1. pristine TiN(100), Cl atom (bonded to Ti of the surface; one of 2 alike) of reacted WCl6 (split into Cl4W (on N and Ti) and 2 × Cl (on Ti)), adsorbed at a surface density of 0.86 × 10¹⁴ per cm²: r2SCAN ΔSCF on r2SCAN+rVV10 geometries (remark: its lab check passed, but had no case like this; other products may be lower) EB(Cl 2p3/2) (EF = 0, calibrated to one experimental line) 197.81 eV
2. rock salt Zn0.67Mg0.33O with Al on 12.5% of the cation sites and compensating vacancies on 6.25% of the cation sites, stress-free, one quasi-random Zn23Mg16Al6O48 cell: LDA (remark: the same calculation in r2SCAN+rVV10 missed its lab check) total energy relative to the wurtzite structure -36.8 meV per formula unit
3. gallium(III) phosphide, P on the Ga site (PGa), charge +1, Td symmetry, local vibrational mode: the 2nd highest of 2, 3-fold degenerate, in a phonon gap: r²SCAN (remark: the cell may be too small) mode kinetic energy fraction on the defect P 0.37, mode KE fraction on P at 2.34 Å from the defect P (maximum over 2 such atoms) 0.07, fractional contribution to the mode kinetic energy from the lesser contributor of 2 phosphorus atoms 2.34 Å from the defect's phosphorus 0.07, mode KE fraction on P at 2.33 Å from the defect P (maximum over 2 such atoms) 0.06, fractional contribution to the mode kinetic energy from the lesser contributor of 2 phosphorus atoms 2.33 Å from the defect's phosphorus 0.06
4. Co (space group P63/mmc), randomly placed interstitial O atoms, 3.1 per 100 lattice sites, begun with parallel moments: PBEsol density 9.30 g/cm³, relative volume difference from the pristine crystal with the same number of sites (uncertain by 0.5 percentage points or more) 2.7 %
5. (0001) face of 4H-SiC fully covered with OH, one on each surface Si atom, ordered monolayer of the silanetriol C2H8O3Si (O-H* + R-Si(OH)3 → O-Si(OH)2R* + H2O, R = ethyl), packing density 4.07 molecules/nm², 1 per supercell: BEEF-vdW on rev-vdW-DF2 geometries (remark: not checked against measurements; on the hexagonally stacked one of this polytype's two terraces; the silanes aren't cross-linked) energy change per molecule on reaction of the gas with the uncoated surface (negative if energy is released) -0.06 eV
6. CoF₂ surface with (110) orientation, reaction CoCl* + F* → Co vacancy + CoFCl(g) at a top Co atom (originally bonded to 5 F), 1.25 nm² supercell: HSE06-D3(BJ)//r2SCAN+rVV10 (remark: not checked against measurements) etch product desorption energy 4.15 eV
7. amorphous InZnO_x (In/Zn = 5/1), O atom (bonded to 3 In and 1 Zn at 2.07 to 2.27 Å), pristine structure from quench run 3: r2SCAN with semicore states (remark: such values missed their lab check; a learned potential made the glass) electric quadrupole coupling constant C_Q of the O-17 nucleus 2.54 MHz
8. amorphous GaZnO_x (Ga/Zn = 5/1), O atom (neighbours Ga at 1.83 Å (which has 4 O), Ga at 1.89 Å (5 O), Ga at 1.93 Å (3 O); 3.0 Å from the defect) at an O vacancy (charge 0; the missing O was bonded to 3 Ga; nearest metals Ga at 1.5 Å, Ga at 1.6 Å, Ga at 2.3 Å, Ga at 3.4 Å and Ga at 3.4 Å), smeared by 1 eV, energy axis anchored to the peak position measured for ZnO: r2SCAN with half a core hole (remark: such values missed their lab check; a learned potential made the glass) rising-edge energy at 0.25 Mb in the O K-edge absorption spectrum 533.04 eV, spectral centroid Ec of the oxygen K-edge absorption in the range 528 to 548 eV 539.42 eV, photon energy of the 1st of 4 absorption maxima at the oxygen K edge 535.6 eV, energy position of oxygen K-edge XANES peak 2 of 4 537.8 eV, position of the 3rd of 4 oxygen K-edge X-ray absorption peaks 540.6 eV, photon energy of the 4th of 4 absorption maxima at the oxygen K edge 546.5 eV
9. SiMe3(NMe2) adsorbed on GaN(0001), with H on three in four of the top Ga atoms, undissociated, 0.95 molecules/nm²: r2SCAN+rVV10 (remark: not checked against measurements; the slab has an unscreened polarization field) adsorption energy (negative if bound) -1.06 eV
10. cubic boron arsenide (space group #216), Bi replacing B (BiB): r2SCAN with HSE06 band edges (remark: a further charge may be stable) most positive stable charge state 2 e, lower limit of the stable charge states 0.00 e
11. elementary step CH₃N(CH)CH₃* → N(CH₃)₂* + CH* over Al/Cu-terminated CuAl₂(101) (θ phase): r2SCAN+rVV10//rev-vdW-DF2 (remark: the same calculation in rev-vdW-DF2 missed its lab check) activation energy (Ea) relative to the adsorbed reactant state 0.89 eV
12. non-crystalline In–Ga–Zn oxide with [In]:[Ga]:[Zn] = 2:3:1, O atom (bonded to 2 In and 1 Ga; 3.24 Å from the defect) at an O vacancy holding one H (charge -1; as H on metal; the missing O was bonded to 2 In and 2 Ga; nearest metals In at 1.6 Å, In at 2.1 Å, Ga at 2.2 Å, Ga at 2.3 Å and Zn at 3.4 Å): LAK on r2SCAN geometries (remark: such values missed their lab check; a learned potential made the glass; metals trap two of the electrons, and in HSE06 such forms are almost never as stable as charge +1) electric quadrupole coupling constant C_Q of the O-17 nucleus 6.32 MHz